| Compound | Space group | Case | Method | Remark | Result |
|---|---|---|---|---|---|
| hafnium aluminum germanide Hf2AlGe4 | P-4m2 | molybdenum substitutional on hafnium (MoHf), substitution level 1/8 | PBEsol+DMFT | - | largest persistent d-electron local moment in the paramagnet 0.086 Bohr magnetons; highest instantaneous on-site magnetic moment of the d electrons 1.775 Bohr magnetons |
| MnPd4 intermetallic | I4/m | - | PBEsol+DMFT | not the ground state | largest persistent d-electron local moment in the paramagnet 4.148 Bohr magnetons; highest instantaneous on-site magnetic moment of the d electrons 4.219 Bohr magnetons |
| IrCoGa2 intermetallic | P4/mmm | (110) surface, 4.2 Å thick film | PBEsol+DMFT | - | largest persistent d-electron local moment in the paramagnet 1.148 Bohr magnetons; highest instantaneous on-site magnetic moment of the d electrons 1.646 Bohr magnetons; quasiparticle mass renormalization 3.279 |
| magnesium cobalt boride MgCoB | P4/nmm | - | PBEsol+DMFT | - | largest persistent d-electron local moment in the paramagnet 0.050 Bohr magnetons; highest instantaneous on-site magnetic moment of the d electrons 1.362 Bohr magnetons |
| rhodium platinum zinc oxide RhPt2ZnO6 | Cmmm | nitrogen substitutional on oxygen (NO) (4-fold site), substitution level 1/18 | PBEsol+DMFT | - | largest persistent d-electron local moment in the paramagnet 0.102 Bohr magnetons; highest instantaneous on-site magnetic moment of the d electrons 1.172 Bohr magnetons |
| MnFe7 intermetallic | Cmmm | - | PBEsol+DMFT | - | largest persistent d-electron local moment in the paramagnet 1.648 Bohr magnetons; highest instantaneous on-site magnetic moment of the d electrons 2.452 Bohr magnetons |
| zirconium vanadium nitride ZrVN2 | P3m1 | niobium substitutional on zirconium (Nb_Zr) (site 1 of 3), 16.7% Nb-doped | PBEsol+DMFT | doubtful: the run may have ended in a false, metastable or unconverged electronic or spin state | largest persistent d-electron local moment in the paramagnet 1.805 Bohr magnetons; highest instantaneous on-site magnetic moment of the d electrons 2.363 Bohr magnetons |
| MgVCo2 | P4/mmm | (110) surface, 6.1 Å film | PBEsol+DMFT | - | largest persistent d-electron local moment in the paramagnet 0.455 Bohr magnetons; highest instantaneous on-site magnetic moment of the d electrons 2.012 Bohr magnetons; quasiparticle mass renormalization 1.569 |
| TaNbW2C3 | R3m | - | PBEsol+DMFT | - | largest persistent d-electron local moment in the paramagnet 0.048 Bohr magnetons; highest instantaneous on-site magnetic moment of the d electrons 1.688 Bohr magnetons |
| IrCo5 intermetallic | Cm | (010) surface, 3.8 Å thick film | PBEsol+DMFT | - | largest persistent d-electron local moment in the paramagnet 1.549 Bohr magnetons; highest instantaneous on-site magnetic moment of the d electrons 1.867 Bohr magnetons; quasiparticle mass renormalization 3.711 |
| FePt3Ga intermetallic | C2/c | (010) surface, 7.2 Å thick film | PBEsol+DMFT | - | largest persistent d-electron local moment in the paramagnet 2.878 Bohr magnetons; highest instantaneous on-site magnetic moment of the d electrons 3.011 Bohr magnetons |
| TaMn3 intermetallic | P3m1 | - | PBEsol+DMFT | not the ground state | largest persistent d-electron local moment in the paramagnet 2.805 Bohr magnetons; highest instantaneous on-site magnetic moment of the d electrons 3.186 Bohr magnetons |
| niobium cobalt phosphide NbCoP | Pnma | - | PBEsol+DMFT | - | largest persistent d-electron local moment in the paramagnet 0.156 Bohr magnetons; highest instantaneous on-site magnetic moment of the d electrons 1.721 Bohr magnetons; quasiparticle mass renormalization 1.261 |
| Mn5Fe2 intermetallic | C2/c | - | PBEsol+DMFT | - | largest persistent d-electron local moment in the paramagnet 0.376 Bohr magnetons; highest instantaneous on-site magnetic moment of the d electrons 2.067 Bohr magnetons; quasiparticle mass renormalization 1.485 |
| spinel FeLu2S4 | - | gold substitutional on iron (AuFe), substitution level 1/4 | PBEsol+DMFT | - | largest persistent d-electron local moment in the paramagnet 3.475 Bohr magnetons; highest instantaneous on-site magnetic moment of the d electrons 3.543 Bohr magnetons |
| thallium manganese bromide Tl2MnBr6 | Fm-3m | - | PBEsol+DMFT | - | largest persistent d-electron local moment in the paramagnet 3.329 Bohr magnetons; highest instantaneous on-site magnetic moment of the d electrons 3.540 Bohr magnetons |
| MgCuS2 | P3m1 | (11-20) surface, 7.6 Å film | PBEsol+DMFT | - | largest persistent d-electron local moment in the paramagnet 0.049 Bohr magnetons; highest instantaneous on-site magnetic moment of the d electrons 0.534 Bohr magnetons; quasiparticle mass renormalization 1.042 |
| Zr4Ir4Fe3Co intermetallic | P2/m | - | PBEsol+DMFT | - | largest persistent d-electron local moment in the paramagnet 1.574 Bohr magnetons; highest instantaneous on-site magnetic moment of the d electrons 2.267 Bohr magnetons; quasiparticle mass renormalization 2.760 |
| Mn5Si3-type Zr5Si3 | P63/mcm | Cr substituting for Zr (8-fold site), 1 in 20 | PBEsol+DMFT | - | largest persistent d-electron local moment in the paramagnet 0.532 Bohr magnetons; highest instantaneous on-site magnetic moment of the d electrons 2.112 Bohr magnetons |
| hafnium tantalum silicide HfTaSi | - | (001)-oriented film, roughly 7 angstroms thick, using the ordered phase's crystallographic axes, outermost hafnium atoms replaced by titanium | PBEsol+DMFT | - | largest persistent d-electron local moment in the paramagnet 0.247 Bohr magnetons; highest instantaneous on-site magnetic moment of the d electrons 1.645 Bohr magnetons; quasiparticle mass renormalization 1.185 |
| VMo3S6Se2 | Cm | neutral vanadium-on-molybdenum antisite defect (next to 6 S), 24-atom supercell | PBEsol+DMFT | - | largest persistent d-electron local moment in the paramagnet 0.383 Bohr magnetons; highest instantaneous on-site magnetic moment of the d electrons 1.810 Bohr magnetons |
| Mo2W2S3Te5 | P3m1 | - | PBEsol+DMFT | - | largest persistent d-electron local moment in the paramagnet 0.072 Bohr magnetons; highest instantaneous on-site magnetic moment of the d electrons 1.774 Bohr magnetons |
| 2H-tungsten diselenide | - | rhodium substitutional on tungsten (RhW), 25% Rh-doped | PBEsol+DMFT | - | largest persistent d-electron local moment in the paramagnet 0.113 Bohr magnetons; highest instantaneous on-site magnetic moment of the d electrons 1.249 Bohr magnetons |
| Sr2Ni3 intermetallic | P-3m1 | (10-10) surface, 3.5 Å thick film | PBEsol+DMFT | - | largest persistent d-electron local moment in the paramagnet 0.395 Bohr magnetons; highest instantaneous on-site magnetic moment of the d electrons 0.985 Bohr magnetons; quasiparticle mass renormalization 2.485 |